{"compound": "Mg2HfZrRh2Ga2", "space_group": "P-4m2, No. 115", "method": "r2SCAN", "E_f [eV per atom]": -0.54}
{"compound": "Cd3ZnS2Te2", "space_group": "R3m", "system": "+0.5% biaxial strain in the (0001) plane", "method": "HSE06", "lattice parameter a [Å]": 4.346, "c [Å]": 42.30, "theoretical density [g/cm³]": 5.199, "average nearest-neighbor distance [Å]": 2.553, "minimum distance from Cd to its nearest neighbors [Å]": 2.534, "d_max from Cd to its first coordination shell [Å]": 2.836}